cubic ScCo4Al (F-43m)
functional: SOGGA11
density of states within about 0.4 eV of the Fermi energy: 1.293 states/eV per atom
spin polarization around the Fermi energy: -37.23 %
largest atomic spin magnetic moment: 0.774 μB